{"compound": "UAsSe4", "space_group": "P2/m", "method": "r²SCAN+rVV10 shifted to the HSE06 gap", "RI at 589 nm (along a)": 3.28, "index of refraction along b at a wavelength of 589 nm": 4.25, "refractive index along the c axis at 589 nm": 4.51}